Computed values

formula & symmetry & case & functional & remark & result \\
\hline
cubic Pt & Fm$\bar{3}$m, No. 225 & substitutional Re solute on the Pt site at a coherent (111) twin boundary & r2SCAN & - & net atomic charge of Re from Bader analysis, site nearest the fault plane 1.00 e; nearest-neighbour distance of Re at the site closest to the fault plane 2.734 Å; net atomic charge of Re from Bader analysis, far from the fault 1.00 e; shortest bond length of Re in the bulk-like region away from the fault 2.729 Å; V$_{rel}$ (far from the fault) -1.1 Å3 \\
wz-Al$_{0.67}$Sc$_{0.33}$N alloyed with As at an anion fraction of 8.33% & - & relaxed lattice parameters and positions (zero stress), one Al$_{32}$Sc$_{16}$N$_{44}$As$_4$ SQS, no configurational averaging & r2SCAN & the same calculation in r2SCAN+rVV10 missed its lab check & ε$_∞$,⊥ 5.54; ε$_∞$,∥ 6.02 \\
non-crystalline In–Ga–Zn oxide with [In]:[Ga]:[Zn] = 5:1:6 & - & O atom (of a hydroxyl; neighbours In at 2.24 Å (which has 6 O), In at 2.28 Å (6 O), In at 2.34 Å (6 O); H at 0.996 Å; 1.0 Å from the defect) at interstitial H (charge +1; as a hydroxyl; nearest metals Zn at 2.4 Å, In at 2.5 Å, In at 2.6 Å, In at 2.7 Å and In at 3.0 Å), broadened by 1 eV, energy scale aligned to the experimental peak of ZnO & r2SCAN with a full core hole & not checked against measurements; a learned potential made the glass; the structure isn't a minimum in HSE06 & cross section at the 1st of 2 maxima in the O K-edge NEXAFS spectrum 0.95 Mb; O K-edge absorption cross section at the 2nd of 2 peaks 1.29 Mb \\
amorphous In-Zn oxide (In:Zn = 5:1) & - & O atom (bonded to 3 In and 1 Zn; 4.00 Å from the defect) at an O vacancy (charge +2; the missing O was bonded to 3 In; nearest metals In at 2.1 Å, In at 2.1 Å, In at 2.7 Å, Zn at 3.0 Å and In at 3.8 Å) & HSE06 on r2SCAN geometries & such values missed their lab check; a learned potential made the glass; the sign means little, as η is near 1 & C_Q (e²qQ/h) of ¹⁷O -1.12 MHz \\
elementary step HCOOH* → HCO* + OH* over Ru(0001) in the presence of 2.9 preadsorbed CH$_2$CHCH$_2$ species per nm² & - & surface cell area 1.02 nm² & harmonic transition-state theory on optB88-vdW//rev-vdW-DF2 & the same calculation in rev-vdW-DF2 missed its lab check on clean surfaces' barriers & log10 k$_{fwd}$ (s⁻¹) at 200 °C 11.1; log10 k$_{fwd}$ (s⁻¹) at 300 °C 11.3; log10 k$_{fwd}$ (s⁻¹) at 400 °C 11.5 \\
amorphous In-Ga mixed oxide with a molar In-to-Ga ratio of 1:1 & - & In atom (bonded to 6 O; to 5 O without the defect; 3.59 Å from the defect) at an O vacancy (charge +2; the missing O was bonded to 1 In and 2 Ga; nearest metals Ga at 1.9 Å, Ga at 2.1 Å, In at 2.4 Å, In at 3.4 Å and In at 3.6 Å) & LAK on r2SCAN geometries & such values missed their lab check, which had only other elements; a learned potential made the glass & C_Q (e²qQ/h) of ¹¹⁵In -262 MHz \\
tetragonal ordered AlSb$_{0.5}$As$_{0.5}$ & P$\bar{4}$m2, No. 115 & Ca atom occupying an Al lattice site, atomically ordered alloy & HSE06 & a lower state may be missing; a charge may not be stable; a further charge may be stable; not checked against measurements & most positive stable charge 1 e \\
uncovered (0001) face of cobalt & - & Cl atom (bonded to 3 Co of the surface) of the adsorbed product of the step SiCl4 → SiCl3* + Cl*, surface coverage 1.19 nm⁻² & RPBE ΔSCF on r2SCAN+rVV10 geometries & its lab check passed, but had no case like this; the product may have lower forms & Cl 2p3/2 binding energy (referenced to the Fermi level, calibrated to one measured line) 198.65 eV \\